Calculated properties

FePt₂Ni (P2/m, No. 10) by DFT (PBEsol) -> Pt-site bond length averaged over the 12 nearest neighbours 2.659 Å
Pt₃Ag₂Cu₂ (C2/m, No. 12) by DFT (PBEsol) -> Pt-site bond length averaged over the 12 nearest neighbours 2.741 Å
Co₄Pd₃Pt₂ (C2/m, No. 12) by DFT (PBEsol) -> Pt-site bond length averaged over the 12 nearest neighbours 2.656 Å